- gas-phase proton-transfer reaction Sn(CH₃)₂Cl₂ + HCl → Sn(CH₃)Cl₃ + CH₄: PW6B95-D3(BJ)//ωB97X-D3(BJ) ΔH_r(T = 298 K) -95.8 kJ mol⁻¹
- Mg3CdTe4 [P-43m], interstitial B, an ordered alloy: r²SCAN+rVV10 nearest-neighbour distance d_NN of B (neighbour: Te), charge +3 2.34 angstrom, nearest-neighbour distance d_NN of B (neighbour: Cd), charge +1 2.16 angstrom, nearest-neighbour distance d_NN of B (neighbour: Te), charge 0 2.13 angstrom, nearest-neighbour distance d_NN of B (neighbour: Cd), charge -1 2.22 angstrom
- Ir [Fm-3m], solute Cu on the (111) surface, unreconstructed, with the B step (close-packed, with a triangular microfacet), on the vicinal (332) surface with terraces 12.5 Å wide, one Cu per 8.1 Å of step, with Cu in place of a step-edge Ir atom: PBEsol (remark: converged only to about 0.04 eV) work function change relative to the clean surface -0.08 eV
- niobium disilicide [P6₂22], Sb diffusing by the vacancy mechanism, substituting for Si, as a complex with a vacant Si site: PBEsol on r²SCAN geometries (remark: not checked against measurements; activation energies built on it missed their lab check) activation energy for migration in three dimensions 1.21 eV, maximum saddle-point energy of the dopant-moving jumps, with the lowest dopant–vacancy pair as zero 0.84 eV
- β-gallium(III) oxide [C2/m], Se-for-O substitution (Se_O), 4-fold Ga-coordinated O site, mean distance 2.01 Å, total magnetic moment 0 μB for q = +4 and 1 μB for q = +3, metastable configuration for q = +3: HISS (remark: it has rearranged away from the named sites; one charge is never the lowest (negative U); an unsure charge correction; such values missed their lab check) vertical photoionisation energy for electron release from charge state +3 4.69 eV
- F occupying the oxygen site in underdense a-InGaZnO₄ (ρ = 5.24 g cm⁻³), site: O, original bond lengths: O–Zn 2.02 and 2.04 Å, O–In 2.22 and 2.23 Å: HSE06 (remark: a learned potential made the glass; not checked against measurements; one site in one model) Fermi level, counted upwards from the conduction band minimum, at which the ion takes two electrons and parts into a neutral O vacancy and a distant ion (charge +1) 0.65 eV
- CH₃CH₂OH* → CH₃CHOH* + H* on Ru(0001) precovered with 2.9 PF₃/nm², lateral cell area: 1.02 nm²: r²SCAN+rVV10//rev-vdW-DF2 (remark: the same calculation in rev-vdW-DF2 missed its lab check on clean surfaces' barriers; any barrier to entering the layer is left out) saddle-point energy with respect to the gaseous reactant -0.45 eV
- arsenic selenide [C2/m], Bi-for-As substitution (Bi_As), 4i Wyckoff site, 3 Se neighbours, mean distance 2.47 Å: r²SCAN+rVV10 with HSE06 band edges (remark: this method missed its lab check) only thermodynamically stable charge state 0.00 e
- clean (111) surface of aluminum, band of the symmetric Al-Mo stretch of Mo bonded to four Al, two Cl and O (mixed with the motion of the slab's own bonds; Mo-Cl stretch of Cl bonded to Mo; one mode per cell) at the reacting site after the step MoO2Cl2 → MoOCl2* + O*, A_cell = 1.1 nm²: PBEsol (remark: not checked against measurements; the product may have lower forms; less sure, as it couples to atoms that were held) infrared band strength per cell for out-of-plane polarisation 0.6 km/mol
- amorphous Ga-Zn oxide (Ga:Zn = 5:1), O atom (bonded to 3 Ga; 3.12 Å from the defect) at an O vacancy with one H 2.8 Å away (charge -1; as H on metal; the missing O was bonded to 3 Ga; the metals nearest to the vacant site are Ga at 1.5 Å, Ga at 1.6 Å, Ga at 2.3 Å, Ga at 2.9 Å and Ga at 3.1 Å): r2SCAN (remark: not checked against measurements; a learned potential made the glass; metals trap two of the electrons; without the cell's charged background, about 0.2 eV higher per unit of positive charge; with the core hole its sign may differ) O 1s XPS binding energy shift (initial-state approximation) referenced to the mean of all O sites in the defect-free film -0.84 eV, initial-state ΔBE(O 1s) vs. the same atom without the defect -0.13 eV
- α-cristobalite SiO₂(101) with a single-silanol density of 4.9 nm⁻², band of the symmetric Ru-C stretch of C bonded to O and Ru (one mode per cell) at the reacting site after the step O-H* + RuCpEt(CO)2 → O-Ru(C5H5)(CO)2* + C2H6, A_cell = 1.6 nm²: PBEsol (remark: not checked against measurements; the product may have lower forms; less sure, as it couples to atoms that were held) infrared band strength per cell for out-of-plane polarisation 0.0 km/mol
- amorphous In-Ga-Zn oxide (In:Ga:Zn = 5:1:3), O atom (neighbours Ga at 1.81 Å (which has 3 O), Zn at 1.97 Å (4 O), In at 2.09 Å (6 O); 1.98 Å from the defect) at an O vacancy holding one H (charge -1; as H on metal; the missing O was bonded to 1 In, 1 Ga and 1 Zn; nearest metals Zn at 1.5 Å, In at 2.1 Å, Ga at 2.5 Å, Zn at 3.3 Å and Zn at 3.4 Å): r2SCAN (remark: such values missed their lab check; a learned potential made the glass; it may ionize in a larger cell; metals trap two of the electrons, and in HSE06 such forms are almost never as stable as charge +1) oxygen-17 quadrupolar coupling C_Q 3.94 MHz, EFG asymmetry parameter η 0.46
- elementary step NH* + O* → OH* + N* on NiAl(100) with Al termination: rev-vdW-DF2 (remark: not checked against measurements) ΔE of reaction with adsorbates at infinite separation 0.17 eV
- TiN/o-ZrO₂/TiN stack in short circuit ((001)-oriented Pca2_1 film, Ti-terminated (111) electrodes), 8 cation planes thick, rock-salt TiN strained to fit the film, abrupt single-domain model, polarization counted from cubic fluorite, with 1 O removed for each outermost cation at its top interface, polarized away from the top interface: PBEsol with a finer k-mesh on r²SCAN+rVV10 geometries (remark: the same calculation in HSE06 missed its lab check; a band edge is near the Fermi level in r2SCAN+rVV10, so carriers may spill into the film; electrons in the film probably pin an interface's barrier) electron Schottky barrier height with polarization pointing away from the interface 0.93 eV, Schottky barrier for electrons Φ_Bn (P toward the contact) 0.27 eV, Schottky barrier for holes Φ_Bp (P away from the contact) 2.94 eV, Schottky barrier for holes Φ_Bp (P toward the contact) 3.61 eV
- the transition state of the gas-phase protolysis TaH(CH3)2Cl2 + H2 → TaH2(CH3)Cl2 + CH4, singlet path: ωB97X-D3(BJ) breaking Ta–C bond length 2.37 angstrom, MBO(Ta–C) for the breaking bond 0.70, r_H–H (bond being broken) 0.96 angstrom, Mayer bond index of the cleaving H–H bond 0.41, r(Ta–H) for the bond being formed 1.88 angstrom, Mayer bond order (MBO) of the Ta–H bond being formed 0.50
- elementary step CH₂NH₂* + * → CH₂* + NH₂* on Al-terminated Ni₂Al₃(10-11): r²SCAN+rVV10//rev-vdW-DF2 (remark: not checked against measurements) ΔE of reaction with adsorbates at infinite separation -1.14 eV
- reaction AsCl₂(NiPr₂)(g) + e⁻ → AsCl(NiPr₂)⁺(g) + Cl⁻(g) + e⁻: r²SCAN-D4//ωB97X-D3(BJ) (remark: not checked against measurements) thermochemical threshold at 0 K 6.27 eV
- zircon-type ZrSiO₄, Y-P pair (Y_Zr–P_Si), charge +1, spin 1/2, about Cs symmetry, nucleus: Y with 8 O at 2.20 to 2.50 Å, part of the defect, 2.5 Å from the atom with the most spin: r²SCAN on HSE06 geometries Voronoi spin population of the atom -0.004 electrons
- amorphous In-Ga-Zn oxide (In:Ga:Zn = 2:3:1), O atom (bonded to 3 Ga at 1.86 to 1.89 Å), defect-free, quenched sample 3: HSE06 on r²SCAN geometries (remark: such values missed their lab check; a learned potential made the glass) oxygen-17 quadrupolar coupling C_Q 5.33 MHz
- amorphous 1:4:1 indium-gallium-zinc oxide, O atom (bonded to 3 Ga; 2.88 Å from the defect) at an O vacancy holding one H (charge +1; as H on metal; the missing O was bonded to 3 Ga; nearest metals Ga at 1.7 Å, Ga at 1.9 Å, Ga at 2.4 Å, Ga at 3.6 Å and Ga at 3.8 Å): r2SCAN (remark: not checked against measurements; a learned potential made the glass; without the cell's charged background, about 0.2 eV higher per unit of positive charge; with the core hole its sign may differ) O 1s XPS binding energy shift (initial-state approximation) referenced to the mean of all O sites in the defect-free film 0.27 eV, initial-state ΔBE(O 1s) vs. the same atom without the defect 0.17 eV
- single Zr adatom at a densely packed step edge of V(110): transition-state theory on PBEsol (remark: the same calculation in r2SCAN+rVV10 missed its lab check on barriers) rate constant k(25 °C) per path for descent of the step by hopping 6.3e-09 s⁻¹, rate constant k(100 °C) per path for descent of the step by hopping 8.4e-05 s⁻¹, rate constant k(250 °C) per path for descent of the step by hopping 4.2 s⁻¹, rate constant k(400 °C) per path for descent of the step by hopping 1700 s⁻¹
- detachment of the hexafluoroacetylacetonato ligand from Rh(hfac)(CO) to form Rh(CO) on Rh(100) (reactant and both products adsorbed), hfac: hexafluoroacetylacetonate: r²SCAN+rVV10//rev-vdW-DF2 (remark: the same calculation in rev-vdW-DF2 missed its lab check) energy barrier for the surface reaction from the adsorbed initial state 1.27 eV
- an extra O atom in amorphous Ta50Si20N30, in one cell, at the most stable site, with nearby atoms Ta 2.06, Ta 2.16, Ta 2.16, Ta 2.17 Å away, without zero-point energy: PBEsol on rescaled r²SCAN geometries (remark: not checked against measurements; a most stable site has a host atom moved to another place, and a lower one may have been missed; a learned potential made the glass) solution energy per atom at the most stable site relative to triplet O₂ gas -4.00 eV
- thermal ALD of CoSi2 on Co/Si-terminated CoSi2(110) from Co(EtCp)2, then SiH4, then H2, doses: 10 Pa for 2 s then 100 Pa for 10 s then 100 Pa for 10 s, with 5 s purges: a mean-field microkinetic model on RPBE//rev-vdW-DF2 (worse than guessing on published processes) (remark: this model missed its lab check; growth from the precursor alone may be false; the model has no sink for the precursor's carbon, so any that stays limits growth; no growth of CoSi2; that may be false, as this functional puts deposition too far uphill; not yet steady) net number of Co atoms deposited per unit area per cycle at 100 °C 0.00 atoms/nm², net number of Si atoms deposited per unit area per cycle at 100 °C 0.0060 atoms/nm²